Computed values

| formula | space group | system | method | volume [Å³ per atom] |
|---|---|---|---|---|
| Ta2CrMn | P4/mmm | - | HISS | 14 |
| SnGeSSe | R3m | +4.5% biaxial strain parallel to (0001) | DFT-PBEsol | 24 |